bare Cu(111) surface, N atom (bonded to H and 2 C, and to Cu of the surface) of intact adsorbed HNMe2, θ = 1.14 nm⁻² by PBEsol ΔSCF on r2SCAN+rVV10 geometries (remark: not checked against measurements) => core-level N 1s binding-energy shift (relative to N bonded to H and 2 C in gaseous HNMe2, after adding the adsorbate-free surface's work function) -0.16 eV
gas-phase dissociation SnH2(NHMe2)⁺ → SnH2 + HNMe2⁺ by ωB97M-V//ωB97X-D3(BJ) (remark: not checked against measurements) => dissociation energy at 0 K 2.14 eV
gaseous GaCl2(NEt2), name: dichloro(diethylamido)gallium by PBE0-D3(BJ)//ωB97X-D3(BJ) (remark: not checked against measurements) => adiabatic IP 7.93 eV, adiabatic electron affinity (AEA) 1.19 eV, vertical electron detachment energy of the anion 2.29 eV
SrIn4 (I4/mmm, #139), at the r2SCAN equilibrium geometry by PBEsol + Boltzmann transport with a constant mean free path (remark: the same calculation in r2SCAN missed its lab check; so anisotropic that a polycrystal's value can lie far from the mean) => ordinary low-field Hall coefficient RH for B ∥ a at 295 K (negative for electrons) -2.28 ×10⁻¹⁰ m³/C, ordinary weak-field Hall coefficient at 295 K with the field along the c axis (negative for electron-like carriers) 10.7 ×10⁻¹⁰ m³/C, direction-averaged initial slope dρ_H/dB of the ordinary Hall resistivity at 295 K (negative if electron-like) 2.03 ×10⁻¹⁰ m³/C
H2O2-induced Ge–Ge bond oxidation in a Ge(GeH3)3-GeH3 cluster modeling elemental Ge under aqueous conditions, 3 additional explicit water molecules, 1 M etchant, single-step oxidation by PBE0-D3(BJ)/SMD//B3LYP-D4 (remark: this method missed its lab check) => free energy of the pre-reaction complex with respect to the isolated reactants at 25 °C 25.0 kJ/mol, Gibbs energy of the transition state relative to the separated reactants (2 Ge-O bonds form, Ge-Ge breaks, O-O breaks and H transfer, 25 °C) 154.1 kJ/mol, Gibbs energy ΔG of the post-reactive complex relative to the reactants at infinite separation (25 °C) -304.9 kJ/mol
gaseous C2HF⁺, doublet, cation of: fluoroacetylene by ωB97X-D3(BJ) => r(C–H) 1.081 Å, d(C–C) 1.238 Å, r(C–F) 1.218 Å
amorphous indium zinc oxide (1:2 In:Zn) with one O replaced by F, n-type limit (EF at the CBM), chemical potentials set by ½F2 and ½O2, original first shell of the O site: Zn at 1.88 Å, In at 2.03 and 2.05 Å by DD-PBE0 (remark: a learned potential made the glass; not checked against measurements; one site in one model) => formation energy of the defect in the +1 charge state -0.58 eV, formation energy of the defect in the -1 charge state -0.28 eV
gas-phase dissociation Hhfac⁻ → CF3CCHC(O)CF3 + OH⁻, parent molecule: hexafluoroacetylacetone (enol) by ωB97M-V//ωB97X-D3(BJ) (remark: not checked against measurements) => dissociation energy at 0 K 5.18 eV
2×1-reconstructed Ge(100) with each dimer atom terminated by one H, reaction Ge-H* + Sn(NMe2)4 → Ge-Sn(NMe2)3* + HNMe2 (ligand exchange on a hydrogen-ended surface), 1.28 nm² surface cell by HSE06-D3(BJ)//r2SCAN+rVV10 (remark: not checked against measurements) => surface reaction barrier from the adsorbed reactant, E_act 0.23 eV, apparent barrier referenced to separated reactants -0.65 eV, Eb,rev referenced to the adsorbed products 1.23 eV, effective energy barrier including the desorption step (largest climb from any state to any later state) 0.23 eV
second transition state for Si–O bond breaking in SiO2 etching by liquid water (cluster model Si(OH)3-OSiF3), 3 further explicit waters, in pure water, associative path; at this point: H transfer by B3LYP-D4/C-PCM => length of the Si–O bond to the leaving group 1.792 Å, magnitude of the imaginary frequency ν‡ 487 cm^-1
cleavage of the MoO2–Br bond in gas-phase MoO2Br by PBE0-D3(BJ)//ωB97X-D3(BJ) (remark: not checked against measurements) => bond cleavage energy at 0 K 3.92 eV
pristine Ru(0001), H2 adsorbed on a full inhibitor layer of ethanethiol (bound by EtSH → C2H5S* + ½ H2; 6.3 per nm²), 1.57 nm² supercell by transition-state theory on optB88-vdW//r2SCAN+rVV10 (remark: r2SCAN+rVV10 missed its lab check on layers' densities and losses) => log10(k_des/s⁻¹) for molecular desorption at 150 °C 11.6, log10(k_des/s⁻¹) for molecular desorption at 250 °C 11.5, log10(k_des/s⁻¹) for molecular desorption at 350 °C 11.5, log10(k_des/s⁻¹) for molecular desorption at 450 °C 11.4
non-crystalline In–Ga–Zn oxide with [In]:[Ga]:[Zn] = 3:1:2, O atom (bonded to 1 In, 1 Ga and 1 Zn at 1.85 to 2.19 Å), defect-free quenched configuration #7 by r2SCAN with semicore states (remark: such values missed their lab check; a learned potential made the glass) => ¹⁷O quadrupolar coupling constant C_Q 4.44 MHz
pair of neutral Y and Ba atoms in vacuum, lowest-lying state found, measured from the free-atom dissociation limit by scalar-relativistic r2SCAN (remark: not checked against measurements) => two-body interaction energy at 0.35 Å separation 8365.4 eV, two-body interaction energy at 0.4 Å separation 5735.4 eV, two-body interaction energy at 0.45 Å separation 4113.6 eV, two-body interaction energy at 0.5 Å separation 3056.8 eV, two-body interaction energy at 0.6 Å separation 1763.7 eV, two-body interaction energy at 0.7 Å separation 1033.4 eV
the gas-phase reaction Ti(NMe2)3(OMe) → Ti(NMe2)3 + OMe by PBE0-D3(BJ) => initial-state Ti-O bond length for the ligand that is lost 1.806 Å, summed Wiberg-Mayer bond order to the departing ligand 0.90, k_rel (relaxed force constant) of the bond undergoing dissociation 313 N/m, Σq_Bader over the atoms of the leaving ligand, reactant state -0.63 e, vertical electronic dissociation energy (unrelaxed fragments) 468 kJ/mol
antipolar Pbca phase of ZrO2 with Al and V substituted on 9.38% and 9.38% of the cation sites, respectively, stress-free, Zr26Al3V3O64 SQS supercell, one configuration by PBEsol (remark: not checked against measurements) => shortest lattice parameter of the pseudocubic cell 4.972 Å, median of the three pseudocubic lattice parameters 5.049 Å, max(apc, bpc, cpc) 5.202 Å